First-principles data

r²SCAN+rVV10 run on Ba₄PSe₂Cl (P2/m) finished: field gradient Vzz (P) = 0.96 ×10²¹ V/m², field gradient's asymmetry (P) = 0.11, field gradient Vzz (Cl) = -1.43 ×10²¹ V/m², field gradient's asymmetry (Cl) = 0.42, quadrupole coupling size (Cl) = 2.83 MHz, highest NQR line (Cl) = 1.46 MHz